ωB97M-V//r2SCAN+rVV10 gives the reaction O-H* + WF6 → O-WF5* + HF at a full inhibitor layer of (dimethylamino)trimethylsilane (bound by SiMe3(NMe2) + H* → SiC3H9* + C2H7N; 2.8 per nm²) on amorphous SiO$_{2}$ with 4.1 OH/nm² (lateral cell area: 1.45 nm²) (remark: not checked against measurements; one patch of a glass that a learned potential made; the slab has a lower form) an apparent activation energy relative to the separated reactants of 1.54 eV, a surface reaction barrier starting from the adsorbed state of 1.88 eV, a shift of the transition-state energy by the inhibitor, inhibited less uninhibited surface, each at its best site of 1.45 eV, a final-state energy with products adsorbed, relative to reactants at infinite separation of 0.42 eV and a reaction energy from the separated reactants to the separated products of 0.84 eV.